{"formula": "melt-quenched amorphous InGaZnO4 (quench rate 270 K/ps)", "case": "Zn atom (bonded to 6 O; to 4 O without the defect; 2.86 Å from the defect) at interstitial H (charge -1; as H on metal; nearest metals Ga at 1.5 Å, Zn at 2.5 Å, In at 2.6 Å, Zn at 2.9 Å and In at 3.3 Å)", "xc": "HSE06 on r2SCAN geometries", "remark": "such values missed their lab check; a learned potential made the glass; usually not the lowest form at this charge", "zinc-67 quadrupolar coupling C_Q [MHz]": 11.6}